DFT results

| crystal | system | method | remark | quadrupole coupling C_Q of ¹¹⁵In [MHz] |
|---|---|---|---|---|
| amorphous InGaZnO4 | In atom (bonded to 6 O; to 5 O without the defect; 2.53 Å from the defect) at interstitial H (charge +1; as a hydroxyl; nearest metals Zn at 2.3 Å, In at 2.5 Å, Zn at 2.6 Å, Ga at 2.6 Å and Zn at 2.8 Å) | LAK on r²SCAN geometries | such values missed their lab check, which had only other elements; a learned potential made the glass | -219 |